## α-Al₂O₃(11̄02) (initially bare) after replacement of 4.1 O/nm² with 2 Br per O, periodic surface cell, 1.22 nm² in area
r2SCAN+rVV10 results
remark: a rebuilt layer, which a real surface needn't reach
broken back-bond count per simulation cell: 12

## hydroxylated monoclinic ZrO2(-111), with 4.5 bridging OH per nm², after adsorbing 0.8 HCl per nm², 1.33 nm² cell
r2SCAN+rVV10 results
remark: a rebuilt layer, which a real surface needn't reach
broken back-bond count per simulation cell: 3

## Cl-covered Rh(100) at a coverage of 10.5 Cl atoms/nm², starting from the clean surface, periodic surface cell, 1.15 nm² in area
r2SCAN+rVV10 results
remark: its electronic state is in doubt; r2SCAN+rVV10's magnetism here may be an artefact
broken back-bond count per simulation cell: 0

## S-covered Ru(101̄0) at a coverage of 4.4 S atoms/nm², starting from the clean surface, periodic surface cell, 0.92 nm² in area
r2SCAN+rVV10 results
remark: r2SCAN+rVV10's magnetism here may be an artefact
broken back-bond count per simulation cell: 0

## (001) surface of monoclinic WO₃, bare at first, then loaded with 1.8 HCl per nm², periodic surface cell, 1.08 nm² in area
r2SCAN+rVV10 results
broken back-bond count per simulation cell: 0

## N-covered Ag(111) at a coverage of 10.4 N atoms/nm², starting from the clean surface, periodic surface cell, 0.86 nm² in area
r2SCAN+rVV10 results
remark: a rebuilt layer, which a real surface needn't reach
broken back-bond count per simulation cell: 24

## hydroxyl-terminated MgO(111) slab with 13.1 bridging OH per nm², modified by substituting F for 13.1 OH per nm², periodic surface cell, 0.92 nm² in area
r2SCAN+rVV10 results
broken back-bond count per simulation cell: 0

## initially bare hexagonal La2O3(0001), after adsorbing 7.5 HF per nm², 1.20 nm² cell
r2SCAN+rVV10 results
remark: a rebuilt layer, which a real surface needn't reach
broken back-bond count per simulation cell: 42

## SrO-terminated tetragonal SrTiO₃(001), initially clean, with 0.8 HCl nm⁻² adsorbed, periodic surface cell, 1.21 nm² in area
r2SCAN+rVV10 results
broken back-bond count per simulation cell: 0

## rearranged model of NH₂- and NH-bearing amorphous Si₃N₄ with F replacing NH₂ at an areal density of 3.4 nm⁻², periodic surface cell, 1.16 nm² in area
r2SCAN+rVV10 results
remark: a rebuilt layer, which a real surface needn't reach; one patch of a glass that a learned potential made; the starting surface has a lower form
broken back-bond count per simulation cell: 1

## bare buckled-dimer Si(100), p(2×2) cell, following fluorine adsorption to 13.5 × 10¹⁴ cm⁻², periodic surface cell, 1.18 nm² in area
r2SCAN+rVV10 results
remark: a rebuilt layer, which a real surface needn't reach
broken back-bond count per simulation cell: 7

## initially bare Mo(100), after adsorbing 2.5 Br per nm², 0.79 nm² cell
r2SCAN+rVV10 results
remark: r2SCAN+rVV10's magnetism here may be an artefact
broken back-bond count per simulation cell: 0

## initially bare TiN(100), after adsorbing 5.6 I per nm², 0.71 nm² cell
r2SCAN+rVV10 results
broken back-bond count per simulation cell: 0

## initially bare rutile SnO2(110), after replacing 1.6 O per nm² by S, periodic surface cell, 1.29 nm² in area
r2SCAN+rVV10 results
remark: sensitive to the slab's thickness
broken back-bond count per simulation cell: 0

## hydroxylated bixbyite Y2O3(111), with 3.1 bridging OH per nm², after adsorbing 1.0 HF per nm², 1.94 nm² cell
r2SCAN+rVV10 results
remark: a rebuilt layer, which a real surface needn't reach
broken back-bond count per simulation cell: 2

## I-covered ZrN(100) at a coverage of 4.8 I atoms/nm², starting from the clean surface, periodic surface cell, 0.84 nm² in area
r2SCAN+rVV10 results
broken back-bond count per simulation cell: 0